DFT results

r²SCAN+rVV10 with HSE06 band edges predicts that a F-for-Se substitution in InCuGeSe4 [I-4, No. 82] (in the growth environment that most promotes this defect) has a formation energy E_f of the defect with charge +1 for a Fermi level at the top of the valence band of 0.69 eV, a formation energy E_f of the defect with charge 0 for a Fermi level at the top of the valence band of 1.89 eV and a formation energy E_f of the defect with charge -1 for a Fermi level at the top of the valence band of 2.58 eV.

HSE06 gives a (210)-oriented ordered AlSb0.75As0.25 surface [P-43m, No. 215] (outermost layer half a layer of Al, subsurface 2 Sb, from the bulk band edges) an E_vac − E_CBM of 3.82 eV.

r²SCAN on a learned potential's paths gives Al vacancy (Vac_{Al}) diffusion in ordered Ga0.875Al0.125As [F-43m, No. 216] (ion charge: 3, path: the easiest) a migration barrier via the ion's own sites only of 5.02 eV.

r²SCAN with HSE06 band edges predicts that a Co-for-Y substitution in Y2O2Te [I4/mmm, No. 139] (in the growth environment that most promotes this defect) has a formation energy with the Fermi level at midgap of 1.79 eV.